DFT-r2SCAN run on Ba3WO6 (R-3) finished: scattering efficiency S of the strongest band at Raman shifts above 50 cm⁻¹ = 164.3 10⁻⁹ per cm and steradian, total Raman scattering efficiency above 50 cm⁻¹ (excluding LO modes) = 653.6 10⁻⁹ per cm and steradian, area of the most intense Raman band as a percentage of the total spectral area = 25 %, highest Γ-point phonon frequency without LO–TO splitting = 793 cm⁻¹